Computed values

| Formula | Symmetry | System | Functional | Remark | Result |
|---|---|---|---|---|---|
| zinc-blende SiGe | - | C_{Si}-C_{Si} associate, chemically ordered alloy | HSE06 hybrid DFT | C_Si–C_Si can rearrange into a lower defect; shallow levels aren't counted | equilibrium charge state over the whole gap 0 e |
| SrS2 | I4/mcm | P on S's site | r2SCAN with HSE06 band edges | further charges may be stable | ZPL energy for electron capture by the 0 charge state 1.59 eV; relaxation energy for electron capture in charge state 0 0.52 eV; avg. phonon energy (e⁻ capture at q = 0) 38 meV; Huang–Rhys factor S (lower bound, electron capture, q = 0) 13.8; classical nonradiative multiphonon (NMP) barrier for electron capture in charge state 0 0.55 eV; PL peak position for radiative electron capture by the 0 charge state 1.07 eV |
| PdNiLa₃ | C2/m, monoclinic | (100)-oriented surface, La-terminated, with Pd beneath | r2SCAN meta-GGA | - | outward shift δz of outer La atoms with respect to mid-slab -0.11 Å |
| ZnCd₂S₃ | Imm2, orthorhombic | Cd_{Zn}, at the allowed chemical potentials that minimize its formation energy | r2SCAN with HSE06 band edges | - | midgap formation energy 0.04 eV |
| BaZnC₂N₄ | Pbca, orthorhombic | (100)-oriented surface, Zn-terminated, with N beneath, from the bulk band edges | HSE06 hybrid DFT | - | conduction band minimum below the vacuum level 0.68 eV |
| stannite SnCdAg₂S₄ | - | V_{S}, at the allowed chemical potentials that minimize its formation energy | r2SCAN+rVV10 with HSE06 band edges | - | formation energy E_f of the defect with charge +2 for a Fermi level at the top of the valence band 1.05 eV; formation energy E_f of the defect with charge +1 for a Fermi level at the top of the valence band 1.78 eV; formation energy E_f of the defect with charge 0 for a Fermi level at the top of the valence band 1.62 eV |
| MoCrO₄F | P4/nmm, tetragonal | (100)-oriented surface, O-terminated, with CrMoO₂F beneath, from the bulk band edges | r2SCAN+U | - | conduction band minimum below the vacuum level 5.01 eV |
| V₂Zn₂BaO₈ | P3̄, trigonal | (101̄0)-oriented surface, terminated by half a plane of Ba, with O beneath | r2SCAN meta-GGA | - | surface energy 0.65 J m⁻² |
| LuRbO₂ | R3̄m, rhombohedral | Ce_{Lu} | r2SCAN with HSE06 band edges | - | full width at half maximum of the emission band at 300 K for hole capture at charge 0 0.64 eV |
| SnBiSbO₆ | P312, trigonal | Sn_{Bi} | r2SCAN with HSE06 band edges | further charges may be stable | full width at half maximum of the emission band at 300 K for hole capture at charge -1 0.55 eV |
| In₂AgSbTe₂ | Cmc2₁, orthorhombic | self-trapped electron | r2SCAN+rVV10 | no self-trapped carrier was found | energy gain of the trapped state over the delocalized state 0.00 eV |
| I-copper tungsten sulfide | I4̄2m, tetragonal | Mg_{Cu} | r2SCAN+rVV10 with HSE06 band edges | - | unpaired electron number in the q = +1 state 0.00; unpaired electron number in the q = 0 state 1 |